{"formula": "polar Pca2₁ phase of HfO2 with 9.38 cat.% Cd and compensating vacancies on 4.69% of O sites", "case": "stress-free, one quasi-random Hf29Cd3O61 cell, single domain, axis 1 the long one and 3 along the polarization as counted from fluorite", "xc": "r2SCAN+rVV10", "remark": "not checked against measurements", "C11 [GPa]": 347, "C22 [GPa]": 366, "C33 [GPa]": 368, "C23 [GPa]": 131, "C13 [GPa]": 126, "C12 [GPa]": 156}